According to VASP (PBEsol), GaP grown in a hydrogen ambient (10^−2 bar, 1000 °C, anion share 0.2) with Mg at a doping level of 10^15.4 cm⁻³ and given a post-growth anneal at 500 °C (remark: in holes, at the solubility limit) has a log₁₀ of the upper limit on doping in cm⁻³ of 19.09.

According to r²SCAN, AgAl5S8 [F-43m] has a theoretical density of 3.20 g/cm³, a decomposition energy (negative if stable) of 27 meV atom⁻¹ and a cohesive energy (E_coh) of 4.30 eV per atom. In the lab, Ag0.5Al2.5S4 (alloy, spinel, Fd-3m) shows a density of 3.26 g/cm³ (X-ray density).